Calculated properties

With optB88-vdW, we obtain for a two-dimensional (2D) nanosheet of 3R-MoSSe (space group R3m) (2 layers) (remark: doubtful) an electron affinity of 3.99 eV.

With optB88-vdW, we obtain for WMoSe2Te2 (space group Pm) (remark: doubtful: the average over energy may be far from the value at the Fermi level itself, and can even change the other way) a density of states within about 0.4 eV of the Fermi level of 0.305 states/eV per atom.